DFT results

rearranged form of bare monoclinic HfO2(001), then modified (added HCl: 0.9 per nm²), recoil ejection of HfCl from the surface, whole-group outward normal kick of HfCl (shared ligands counted), surface bonds 5 Hf-O + 1 Cl-Hf, Hf depth 1.97 Å below the highest atom, 1.06 nm² cell at 0 K by r2SCAN molecular dynamics (remark: not checked against measurements; it probably comes clear as an ion, and the cost of making it neutral is counted; may be off, as the trajectory didn't conserve energy well; it passes close to another atom; a weaker kick sends it skimming sideways, and might free it in the end; the threshold for a recoil of one of its atoms alone could be quite different) => threshold recoil energy (at which the Hf leaves as HfClO2) 18.7 eV
initially bare Mo(110), then modified (added Cl: 7.2 per nm²), recoil ejection of MoCl from the surface, kick along the outward normal to the group MoCl as a whole with ligands that it shared with its neighbours, which has 10 Mo-Mo, 1 Mo-Cl and 2 Cl-Mo bonds to the surface and whose Mo lies 1.90 Å below the highest atom, 0.84 nm² cell at 0 K by r2SCAN molecular dynamics (remark: this method missed its lab check on differences between elements' cohesive energies; it probably has to squeeze past another atom; the threshold for a recoil of one of its atoms alone could be quite different) => threshold recoil energy 10.1 eV, ratio of the threshold recoil energy to the frozen-atom removal energy 1.24
copper (110) (clean starting surface, added chlorine coverage 8.4 nm⁻²), recoil ejection of Cl from the surface, outward normal impulse on the chlorine atom, bound to the surface via 3 copper neighbors and recessed 0.41 Å from the highest atom, 0.72 nm² simulation cell at 0 K by r2SCAN molecular dynamics (remark: this method missed its lab check on differences between elements' cohesive energies) => threshold recoil energy 3.46 eV, ratio of the threshold recoil energy to the frozen-atom removal energy 1.09
originally bare β-Si3N4(10-10) where 2 N were replaced by 3 O at 3.0 per nm², recoil ejection of Si from the surface, Si kicked along the outward surface normal, bonded by 2 Si-N and 2 Si-O bonds, 0.88 Å beneath the topmost atom, 1.32 nm² supercell, T = 0 K by r2SCAN molecular dynamics (remark: not checked against measurements; it probably has to squeeze past another atom) => threshold recoil energy 20.9 eV, ratio of the threshold recoil energy to the frozen-atom removal energy 1.23
clean rutile TiO2(110) surface, recoil ejection of O from the surface, O recoil at polar 50° from the outward normal, random open azimuth, O outermost with 2 bonds to surface Ti atoms, 1.15 nm² slab cell, 0 K by r2SCAN molecular dynamics (remark: not checked against measurements) => threshold recoil energy 10.8 eV, ratio of the threshold recoil energy to the frozen-atom removal energy 1.32
initially clean asymmetric-dimer Si(100)-p(2×2) with F added to a coverage of 16.9 × 10¹⁴ atoms/cm², recoil ejection of F from the surface, outermost F coordinated to 1 Si of the surface, kicked straight out along the normal, lateral cell area 1.18 nm², 0 K by r2SCAN molecular dynamics (remark: this method missed its lab check on differences between elements' cohesive energies; may be off, as the trajectory didn't conserve energy well) => threshold recoil energy (at which the F leaves as F3Si) 4.32 eV
GaN(0001) covered with ¾ Cl per top-layer Ga, recoil ejection of Cl from the surface, outermost Cl coordinated to 1 Ga of the surface, kicked straight out along the normal, lateral cell area 1.05 nm², 0 K by r2SCAN molecular dynamics (remark: not checked against measurements) => threshold recoil energy 4.47 eV, ratio of the threshold recoil energy to the frozen-atom removal energy 1.05
a-InGaZnO4 dosed with 7.7 HF per nm², starting from the bare surface, recoil ejection of InF from the surface, outward normal recoil of the whole InF group, 3 In-O and 2 In-F bonds to the surface, In 1.80 Å below the highest atom, 1.16 nm² cell at 0 K by r2SCAN molecular dynamics (remark: not checked against measurements; may be off, as the trajectory didn't conserve energy well; a learned potential made the glass; the threshold for a recoil of one of its atoms alone could be quite different) => threshold recoil energy (at which the In leaves as InF2(OH)) 8.14 eV